Computed values

CuLaI [C2/m, No. 12] was studied in r²SCAN+rVV10, where its mean atomic volume equals 30.7 Å3/atom. Al24Ga7InN32 [Cm, No. 8] was studied in r²SCANh, where its mean atomic volume equals 10.7 Å3/atom. Within r²SCAN+U, CoPbLiO4 [Imma, No. 74] is found to have a mean atomic volume of 11.6 Å3/atom. Within DFT (r2SCAN), Rh4HfHo3 [P4/mmm, No. 123] is found to have a mean atomic volume of 18.8 Å3/atom.